Computed values

crystal; symmetry; method; result; experiment
tetragonal V5Ir4Pd; P4/mmm, no. 123; r²SCAN+SOC; "magnetocrystalline anisotropy constant 0.47 MJ/m³; magnetocrystalline anisotropy energy 0.20 meV per magnetic atom"; -
orthorhombic Ti3V3Pt2; Pmm2, no. 25; r²SCAN+SOC; "magnetocrystalline anisotropy constant 1.05 MJ/m³; magnetocrystalline anisotropy energy 0.77 meV per magnetic atom"; -
TiCrGaC; P-6m2; r²SCAN+SOC; "magnetocrystalline anisotropy constant 0.13 MJ/m³; magnetocrystalline anisotropy energy 0.040 meV per magnetic atom; anisotropy field B_a 0.79 T; magnetic hardness parameter κ 1.00; theoretical (BH)_max 32 kJ/m³"; -
A15 V3Al; -; r²SCAN+SOC; "magnetocrystalline anisotropy constant -0.10 MJ/m³; magnetocrystalline anisotropy energy -0.012 meV per magnetic atom"; -
rhombohedral Zr2Mn3Ga; R-3m, no. 166; r²SCAN+SOC; "magnetocrystalline anisotropy constant 0.45 MJ/m³; magnetocrystalline anisotropy energy 0.095 meV per magnetic atom"; -
tetragonal Nb2Co2Al; P4/mbm, no. 127; r²SCAN+SOC; "magnetocrystalline anisotropy constant 0.55 MJ/m³; magnetocrystalline anisotropy energy 0.12 meV per magnetic atom"; -
Fe3Pt4Ag; P4/mmm; r²SCAN+SOC; "magnetocrystalline anisotropy constant 5.51 MJ/m³; magnetocrystalline anisotropy energy 1.3 meV per magnetic atom; anisotropy field B_a 12 T; magnetic hardness parameter κ 2.37; theoretical (BH)_max 245 kJ/m³"; -
orthorhombic MnNi3; Pmmn, no. 59; r²SCAN+SOC; "magnetocrystalline anisotropy constant 0.21 MJ/m³; magnetocrystalline anisotropy energy 0.015 meV per magnetic atom; anisotropy field B_a 0.36 T; magnetic hardness parameter κ 0.35; theoretical (BH)_max 319 kJ/m³"; MnNi3 (L1_2, Pm-3m): magnetic anisotropy constant = 0.03 MJ/m³
orthorhombic Ta6MnFe5; Immm, no. 71; r²SCAN+SOC; "magnetocrystalline anisotropy constant 0.76 MJ/m³; magnetocrystalline anisotropy energy 0.16 meV per magnetic atom; anisotropy field B_a 5.7 T"; -
tetragonal ScV2Ni9; P4/mmm, no. 123; r²SCAN+SOC; "magnetocrystalline anisotropy constant -0.081 MJ/m³; magnetocrystalline anisotropy energy -0.035 meV per magnetic atom"; -
tetragonal ScFe4Ge2; P4_2/mnm, no. 136; r²SCAN+SOC; "magnetocrystalline anisotropy constant -0.13 MJ/m³; magnetocrystalline anisotropy energy -0.021 meV per magnetic atom"; -
rhombohedral Co2NiPtAl4; R-3m, no. 166; r²SCAN+SOC; "magnetocrystalline anisotropy constant -0.31 MJ/m³; magnetocrystalline anisotropy energy -0.098 meV per magnetic atom"; -
rhombohedral GaCr3VSe8; R3m, no. 160; r²SCAN+SOC; "magnetocrystalline anisotropy constant 0.42 MJ/m³; magnetocrystalline anisotropy energy 0.18 meV per magnetic atom; anisotropy field B_a 2.5 T; magnetic hardness parameter κ 1.74; theoretical (BH)_max 34 kJ/m³"; -
orthorhombic FeAl; Cmmm, no. 65; r²SCAN+SOC; "magnetocrystalline anisotropy constant 0.31 MJ/m³; magnetocrystalline anisotropy energy 0.049 meV per magnetic atom"; -
WMnP; Pnma; r²SCAN+SOC; "magnetocrystalline anisotropy constant 3.37 MJ/m³; magnetocrystalline anisotropy energy 0.79 meV per magnetic atom"; -
hexagonal Ni5Cu; P-6m2, no. 187; r²SCAN+SOC; "magnetocrystalline anisotropy constant -1.79 MJ/m³; magnetocrystalline anisotropy energy -0.14 meV per magnetic atom"; -
trigonal Ti10GeBi6; P-31m, no. 162; r²SCAN+SOC; "magnetocrystalline anisotropy constant -0.15 MJ/m³; magnetocrystalline anisotropy energy -0.076 meV per magnetic atom"; -
monoclinic Li3RuO4; P2/c, no. 13; r²SCAN+SOC; "magnetocrystalline anisotropy constant 0.18 MJ/m³; magnetocrystalline anisotropy energy 0.078 meV per magnetic atom"; -
tetragonal VFeCoRh; I-4m2, no. 119; r²SCAN+SOC; "magnetocrystalline anisotropy constant 0.31 MJ/m³; magnetocrystalline anisotropy energy 0.032 meV per magnetic atom; anisotropy field B_a 1.0 T; magnetic hardness parameter κ 0.80; theoretical (BH)_max 118 kJ/m³"; -
tetragonal MoCr2Si; P4_2/mmc, no. 131; r²SCAN+SOC; "magnetocrystalline anisotropy constant 0.29 MJ/m³; magnetocrystalline anisotropy energy 0.047 meV per magnetic atom"; -
tetragonal FeRu; P4/mmm, no. 123; r²SCAN+SOC; "magnetocrystalline anisotropy constant -2.02 MJ/m³; magnetocrystalline anisotropy energy -0.33 meV per magnetic atom"; -
rhombohedral FeIr2Al4; R-3m, no. 166; r²SCAN+SOC; "magnetocrystalline anisotropy constant -2.38 MJ/m³; magnetocrystalline anisotropy energy -1.5 meV per magnetic atom"; -
rhombohedral Ni2S3; R-3c, no. 167; r²SCAN+SOC; "magnetocrystalline anisotropy constant -0.36 MJ/m³; magnetocrystalline anisotropy energy -0.084 meV per magnetic atom"; -
tetragonal V2Co2Pt; P4/mbm, no. 127; r²SCAN+SOC; "magnetocrystalline anisotropy constant -0.29 MJ/m³; magnetocrystalline anisotropy energy -0.055 meV per magnetic atom"; -